Simulation summary

[DFT (r2SCAN)] AlAs₂Ga₄InP₄ [Cm], biaxially strained by +2% in the (100) plane: average electron effective mass = 0.20 m_0